Crystal  Case  Theory  Remark  Surface segregation energy from a substitutional site in bulk Al, solute at its most stable site on either fracture surface (negative if bound) [eV]
Ni at the Σ5 (210)[001] symmetric tilt grain boundary in fcc Al  one solute atom per 0.89 nm²  r2SCAN  not checked against measurements; may depend on the cell's size  -0.07